DFT results

Formula	Space group	Case	Method	Remark	Result
a free-standing (111) film of 2 cation layers cut from polar orthorhombic (Pca21) Hf0.5Zr0.5O2	-	polar axis c, Hf and Zr in alternate planes, with 4 H2O taken up on each face and 1 × (H⁺ taken off on the positive face and H⁺ added on the negative face) per 45 Å² cell	LDA on r2SCAN+rVV10 geometries	not checked against measurements	E_surf (mean of both faces, relative to the crystal and free H2O at 0 K) -0.70 J/m²; excess energy over the bulk monoclinic (P21/c) polymorph and free H2O molecules at 0 K -453.2 meV per cation; bulk energy of the parent phase with respect to monoclinic P21/c bulk 43.3 meV per cation; cumulative H2O adsorption energy per cell on the initially bare film (negative if energetically favoured) -12.325 eV
4H-SiC	-	H_{i}-As_{Si}, 4H polytype, charge +1, spin 1/2, on the quasi-cubic site of Si, about Cs symmetry, nucleus: As with 3 C at 1.92 Å, part of the defect and with the most spin	r2SCAN on HSE06 geometries	this charge is never the stable one	⁷⁵As NQCC 9.74 MHz; Voronoi atomic spin population ρ 0.367 electrons
gaseous Rh(SiH3)(CO)4	-	name: tetracarbonyl(silyl)rhodium	ωB97M-V//ωB97X-D3(BJ)	not checked against measurements	vertical IE 8.87 eV; IE_ad 7.83 eV; adiabatic electron affinity 0.84 eV; anion vertical detachment energy 1.76 eV
electron-impact ion-pair formation from gas-phase ZrH2Cl2 giving ZrH2Cl⁺ and Cl⁻	-	-	ωB97M-V//ωB97X-D3(BJ)	not checked against measurements	thermochemical threshold at 0 K 9.10 eV
a 4-atom Ru cluster on hydroxylated α-Al2O3(0001), with 15.3 bridging OH per nm²	-	unreacted with the surface	rev-vdW-DF2	the same calculation in r2SCAN+rVV10 missed its lab check; its magnetic state differs between methods; the flat form isn't level	energy of the heaped or upright form less the flat-lying form -0.89 eV
HCOOH adsorbed on the bare (110) facet of W	-	undissociated, 0.88 molecules/nm²	r2SCAN+rVV10	-	Bader net charge on the adsorbed molecule or its fragments -1.07 e; adsorption-induced work function change -0.55 eV
rutile GeO2	P4_2/mnm, No. 136	In_{Ge}, charge -1, defect conc. 1E20 cm-3, w/o free-carrier scattering	r2SCAN + T-matrix and Boltzmann transport	this method missed its lab check on dopants that give free carriers; the defect's scattering is probably a little low	mean phonon relaxation rate due to defect scattering at 1.5 THz 0.38 ns⁻¹; mean phonon relaxation rate due to defect scattering at 2 THz 1.4 ns⁻¹; mean phonon relaxation rate due to defect scattering at 3 THz 51 ns⁻¹; mean phonon relaxation rate due to defect scattering at 4 THz 84 ns⁻¹; mean phonon relaxation rate due to defect scattering at 6 THz 70 ns⁻¹; mean phonon relaxation rate due to defect scattering at 8 THz 91 ns⁻¹
gaseous Rh(MeCp)(C2H4)2	-	name: bis(ethylene)(methylcyclopentadienyl)rhodium	ωB97M-V//ωB97X-D3(BJ)	not checked against measurements	vertical IE 7.28 eV; IE_ad 6.66 eV
transformation of Si(OH)2(OSiH3)(CH2CH2CH3) plus HF into SiF(OH)2(CH2CH2CH3) plus SiH3(OH) under aqueous conditions	-	undissociated species, c = 1 mol/L, pure H2O as implicit solvent only	ωB97M-V/C-PCM//B3LYP-D4	checked against only a few measurements	ΔG at 25 °C -29.7 kJ mol⁻¹
elementary step *AlBr + *H → *Al + *HBr on the Al-terminated (110) surface of Al3Ta	-	-	harmonic transition-state theory on rev-vdW-DF2	this method missed its lab check on barriers; only an estimate, as no saddle converged	log₁₀(k_−1/s⁻¹), reverse step, per site with θ = 1 for each reacting adsorbate, T = 300 °C 12.5
elementary step CH2OH* → CH2* + OH* on Ni-terminated δ-phase Ni2Si(100) (b < a < c setting)	-	-	optB88-vdW//rev-vdW-DF2	the same calculation in rev-vdW-DF2 missed its lab check	reaction barrier measured from the adsorbed reactant 0.52 eV
Si-F acid hydrolysis of Si(SiH3)3-F with H3O⁺ (halogen-etched Si cluster model, aqueous)	-	1 M etchant, +3 explicit H2O, direct reaction, no adduct formed	ωB97M-V/C-PCM//B3LYP-D4	this method missed its lab check; probably too high, as the hydronium must stay beside the bond	ΔG of the reactant complex vs. separated reactants (25 °C) 43.4 kJ mol⁻¹; relative Gibbs energy of the post-reaction complex (25 °C, separated reactants as zero) 73.9 kJ mol⁻¹
clean (001)-oriented C54 TiSi2 surface	-	surface Si atom (bonded to 2 Si and 4 Ti, and to As of the adsorbate; 0.1 Å above the adsorbate-free surface's top heavy atom) beside reacted AsH3 (split into AsH2 (on Si and Ti) and H (on Si and Ti)), coverage = 0.64/nm2	r2SCAN ΔSCF on r2SCAN+rVV10 geometries	its lab check passed, but had no case like this; the thin slab distorts; the surface is metastable, as it has a lower form; other products may be lower	Si 2p3/2 core-level binding energy (CLBE, Fermi-level reference, aligned to one measured peak) 99.42 eV; Si 2p3/2 relative binding energy (substrate line set to zero) 0.44 eV; ΔBE_initial(Si 2p3/2) vs. substrate peak 0.51 eV; final-state (screening) contribution to the Si 2p3/2 binding energy shift from the substrate line -0.07 eV
zinc-blende InP	F-43m, No. 216	As_{P}, using elemental reference phases for the atomic chemical potentials	r2SCAN+rVV10 with HSE06 band edges	not checked against measurements	ΔH_f (E_F = E_VBM + E_g/2) 0.02 eV; energetically most favorable charge state, Fermi level halfway between VBM and CBM 0.00 e
Si(111) surface with H termination	-	reaction GeH4(g) + H* → GeH3* + H2(g) (exchange with a surface group; the molecule's Ge atom gives one of its own H atoms to the leaving group, and takes the surface's) at a surface Si atom, surface supercell of 1.15 nm²	r2SCAN+rVV10	-	ZPE contribution to the adsorption energy of the precursor state before reaction 0.02 eV; ZPE correction to the reaction energy, separated reactants → separated products -0.11 eV
gas-phase reaction Zr(CF3)Cl3 → ZrCl3 + CF3	-	-	PBE0-D3(BJ)	-	Zr-C bond length to the leaving ligand in the reactant 2.289 angstrom; total bond order to the leaving ligand (Wiberg-Mayer analysis) 0.73; reciprocal of the compliance constant of the bond that breaks 175 N/m; total Bader charge of the departing ligand in the reactant complex -0.57 e; D_e (frozen fragment geometries) 295 kJ mol⁻¹
SiH3Cl(ads) → SiH2Cl(ads) + H(ads) on the Cu(111) surface	-	-	harmonic transition-state theory on RPBE//rev-vdW-DF2	-	log₁₀(k_−1/s⁻¹), reverse step, per site with θ = 1 for each reacting adsorbate, T = 300 °C 9.0; log10 of the reactive uptake coefficient per gas-surface collision at T = 300 °C -6.9
bond-breaking step Si2H6* → SiH3SiH2* + H* on oxygen-precovered ruthenium (0001), 5.9 O nm⁻²	-	A = 1.02 nm²	rev-vdW-DF2	not checked against measurements; an adsorbate has partly split; it may split as it lands	energy change of the surface reaction, each species adsorbed on its own 0.00 eV
the gas-phase reaction Zr(NHiPr)(NMe2)3 → Zr(NH2)(NMe2)3 + propene	-	-	ωB97M(2)//PBE0-D3(BJ)	not checked against measurements	reaction enthalpy at 298 K 72.7 kJ mol⁻¹
hexagonal In6Au4Rb	P-6m2, No. 187	at the r2SCAN equilibrium geometry	DFT-PBEsol	-	resistivity–mean free path product for transport along a, constant-λ approximation 21.8 ×10⁻¹⁶ Ω m²; product of bulk resistivity and electron mean free path for current along c, with constant mean free path 12.6 ×10⁻¹⁶ Ω m²; resistivity scaling figure of merit ρλ (constant-λ approximation, from orientation-averaged σ) 17.6 ×10⁻¹⁶ Ω m²
cubic ZnTe	F-43m, No. 216	slip by 1/6[11-2] on the (111) plane, glide set, ε_⊥ = +3% (tension positive), work against the corresponding fixed normal stress included	DFT-r2SCAN	-	magnitude of the slip vector 2.496 angstrom
in-layer O interstitial in free-standing BiOCl monolayer	-	-	rev-vdW-DF2	the same atoms are lower as another defect; not checked against measurements	binding energy of the free neutral atom to the sheet (positive if bound) 1.09 eV
normal Si-Si bond close to the Si(001)/SiO2 interface in model 3	-	1.6 Å into the Si from interface 1, total charge 0, reaction: Si-Si + H2 → Si-H + H-Si	r2SCAN + transition-state theory with a kT/h prefactor	one path at one site in one model; not checked against measurements	zero-point-corrected log10 of the reverse reaction rate in s⁻¹ at 125 °C -5.9; zero-point-corrected log10 of the reverse reaction rate in s⁻¹ at 400 °C 2.0
rutile SnO2	-	Mn_{Sn}, most stable geometry for each charge state	DFT-r2SCAN	not checked against measurements	relaxation volume at charge +1, Fermi level at the top of the valence band -8.4 Å3; V_rel (q = +1, E_F = CBM) 0.1 Å3
cubic C	Fd-3m, No. 227	Mo_{C}	r2SCAN with HSE06 band edges	less sure for a partly filled d or f shell; a charge may not be stable; an unsure finite-size correction; the host's gap may be too narrow	(+2/+1) charge transition level above the VBM 0.26 eV; (+2/+1) charge transition level below the CBM 5.04 eV
brookite TiO2 alloyed with Ge on the Ti sublattice (1 Ge per 8 formula units)	-	stress σ = 0	r2SCAN+rVV10	this method missed its lab check; these methods wrongly put other TiO2 phases below rutile; the brookite cell's phonons weren't tested	energy relative to rutile -2.2 meV per formula unit
the aqueous oxidation of the Si-Si bond of SiH2(OH)-SiH2SiH3 (a cluster model of silicon) by H2O2	-	3 further explicit waters, etchant at 1 mol/L, multistep oxidation	ωB97M-V/C-PCM//B3LYP-D4	this method missed its lab check; the change with temperature is unreliable	log10(k_Eyring/s⁻¹) per bond at 80 °C with 1 mol/L etchant -4.8
a free-standing (010) film of 3 cation layers cut from monoclinic (P21/c) HfO2	-	bare	one-shot HSE06 on r2SCAN+rVV10 orbitals and geometries	this method missed its lab check; it may have no barrier to the lower form; only metastable; the k-mesh can miss a band edge	ionization energy (IE) from the bulk VBM to the mean vacuum level of the two faces 8.91 eV
Ge–Si bond cleavage in GeH2(SiH3)-SiH3 (a cluster model of SiGe) by NH2O⁻ in aqueous solution	-	1 M etchant, +3 explicit H2O, direct reaction, no adduct formed	LC-ωPBE-D3(BJ)/SMD//B3LYP-D4	this method missed its lab check; ωB97M-V's barriers for Ge and SiGe are far above those from measured etch rates	Δ‡G at 25 °C (greatest increase from the reactants or any preceding local minimum) 141.0 kJ mol⁻¹; log10(k_Eyring/s⁻¹) per bond at 25 °C with 1 mol/L etchant -11.9
tetragonal PdCoP	P4/nmm, No. 129	-	r2SCAN + Boltzmann transport with electron-phonon scattering	this method missed its lab check on Hall coefficients for a constant mean free path; may not be converged	295 K ordinary Hall coeff. (low field, B along a, − for electrons, + for holes) -2.86 ×10⁻¹⁰ m³/C; R_H (ordinary, B → 0, B ∥ c, T = 295 K, negative if electron-like) -6.08 ×10⁻¹⁰ m³/C; ordinary R_H at 295 K (low-field limit, directional average, negative if electron-like) -3.94 ×10⁻¹⁰ m³/C; 295 K Hall mobility calculated from directional means (phonon scattering only) 17 cm²/(V s)
amorphous In-Ga oxide (In:Ga = 3:1)	-	In atom (bonded to 6 O at 2.12 to 2.45 Å), defect-free, quenched sample 2	LAK on r2SCAN geometries	such values missed their lab check, which had only other elements; a learned potential made the glass	¹¹⁵In C_Q -147 MHz
reaction MoH2Cp2* → MoH2(cyclo[CCHCHCHCH])(Cp)* + H* on Mo(110) precovered with 11.4 H per nm²	-	A = 1.75 nm²	r2SCAN+rVV10//rev-vdW-DF2	the same calculation in rev-vdW-DF2 missed its lab check on clean surfaces' barriers; the barrier may be far too high, as the path may not begin at the reactant's lowest pose	transition-state energy relative to the gas-phase reactant -2.75 eV